Simulation summary

Within r2SCAN, a neutral Ta_i center in ditantalum pentoxide (Cmmm) (28-atom host supercell) is found to have a largest shift of a host atom of 1.320 Å.